{"compound": "Hg1 Pb4 Te5", "space_group": "I4/mmm, tetragonal", "method": "r2SCAN+rVV10", "remark": "doubtful: it includes the strain energy of another functional's geometry", "ΔHf [eV/atom]": -0.4}
{"compound": "Al1 Cu1 Pt2", "space_group": "P4/mmm, tetragonal", "method": "SevenNet-0 (machine-learned potential)", "ΔHf [eV/atom]": -0.7}